DFT results

Formula; observed; Method; Result
Ge(110) with an AlAs(110) overlayer; the interface of Ge with AlAs: valence band offset 0.95 eV (Ge's edge is the higher); hybrid DFT (HSE06); valence offset (film less substrate) -1.19 eV
rhombohedral MoS2(0001) with an AlAs(110) overlayer; -; r²SCAN+rVV10 with HSE06 band edges; "valence offset (film less substrate) -0.05 eV; conduction offset (film less substrate) 0.52 eV"
I-42m Cu2ZnGeS4(110) on Pnma LaGaO3(001); -; r²SCAN+rVV10 with HSE06 band edges; "valence offset (film less substrate) 2.78 eV; conduction offset (film less substrate) -1.06 eV"
SiO2(001) [P41212] with a ScBO3(10-14) overlayer; -; r²SCAN+rVV10 with HSE06 band edges; "valence offset (film less substrate) 0.31 eV; conduction offset (film less substrate) -0.92 eV"
I-42d CuInS2(110) on P4/nmm LaOF(100); -; r²SCAN+rVV10 with HSE06 band edges; "valence offset (film less substrate) 2.47 eV; conduction offset (film less substrate) -2.74 eV"
BP(110) with a MoO3(100) overlayer; -; r²SCAN+rVV10 with HSE06 band edges; "valence offset (film less substrate) -2.40 eV; conduction offset (film less substrate) -1.15 eV"
ZnPdF6(12-32) with a CuInO2(01-12) overlayer; -; r²SCAN+rVV10 with HSE06 band edges; "valence offset (film less substrate) 2.36 eV; conduction offset (film less substrate) 0.14 eV"
KMnF3(100) with a ZnGa2O4(100) overlayer; -; r²SCAN+rVV10 with HSE06 band edges; "valence offset (film less substrate) -2.03 eV; conduction offset (film less substrate) -2.68 eV"